Calculated properties

formula; case; method; remark; result
W(110), with half a layer of O in threefold hollows (2×1); reaction MoOCl4 → MoOCl3* + Cl*, 1.13 nm² cell; optB88-vdW//r²SCAN+rVV10; "r2SCAN+rVV10 missed its lab check on barriers; a structure isn't fully relaxed"; transition-state energy relative to the separated reactants -2.36 eV
amorphous HfO2 with 6.7 F per nm²; reaction Mo(CO)6 → Mo(CO)5* + CO, 1.19 nm² cell; ωB97M-V//r²SCAN+rVV10; "r2SCAN+rVV10 missed its lab check on barriers; one patch of a glass that a learned potential made; the slab has a lower form"; transition-state energy relative to the separated reactants 0.53 eV
clean ruthenium (0001) surface; "reaction [C9H22NO3Si]* + Ru(tmm)(CO)3 → [C9H22NO3Si]Ru(tmm)(CO)2* + CO (Ru(tmm)(CO)3 = tricarbonyl(trimethylenemethane)ruthenium) at a full inhibitor layer of (3-aminopropyl)triethoxysilane (bound by APTES → SiC9H22NO3* + ½ H2; 1.3 per nm²), 1.57 nm² surface unit cell"; optB88-vdW//r²SCAN+rVV10; "not checked against measurements; from a constrained structure, not a true saddle"; "transition-state energy relative to the separated reactants 1.62 eV; activation barrier from the adsorbed state 2.36 eV"
a-SiO2 slab with 4.1 surface OH per nm²; "reaction O-H* + MoO2Cl2 → O-MoO2Cl* + HCl at a full inhibitor layer of benzoic acid (bound by PhCOOH + OH* → C7H5O2* + H2O; 3.4 per nm²), less one molecule per cell,, 1.45 nm² surface unit cell"; HSE06-D3(BJ)//r²SCAN+rVV10; "not checked against measurements; one patch of a glass that a learned potential made; the slab has a lower form"; "transition-state energy relative to the separated reactants 0.07 eV; activation barrier from the adsorbed state 1.14 eV; ΔEr for forming the adsorbed products from the non-interacting reactants -0.08 eV; reaction energy between isolated reactants and isolated products -0.06 eV"
clean copper (111) surface; "reaction Ru(tmm)(CO)3 → Ru(CO)3* + tmm* (Ru(tmm)(CO)3 = tricarbonyl(trimethylenemethane)ruthenium) at a full inhibitor layer of p-toluidine (bound by toluidine → C7H8N* + ½ H2; 4.0 per nm²), less one molecule per cell,, 1.48 nm² surface unit cell"; r²SCAN+rVV10; "not checked against measurements; from a constrained structure, not a true saddle; the inhibitors move aside, over an unknown barrier; the top may be a constrained point on the way into the layer"; "transition-state energy relative to the separated reactants 0.08 eV; activation barrier from the adsorbed state 0.71 eV; shift of the transition-state energy by the inhibitor, inhibited less uninhibited surface, each at its best site 0.61 eV"
bare (100) face of TiN; "reaction [C6H6N]* + ZrCp(NMe2)3 → NMe2* + [C6H6N]Zr(C5H5)(NMe2)2 (ZrCp(NMe2)3 = (cyclopentadienyl)tris(dimethylamido)zirconium) at a full inhibitor layer of aniline (bound by aniline → C6H6N* + ½ H2; 4.5 per nm²), 1.78 nm² surface unit cell"; rev-vdW-DF2//r²SCAN+rVV10; "not checked against measurements; from a constrained structure, not a true saddle"; transition-state energy relative to the separated reactants 5.34 eV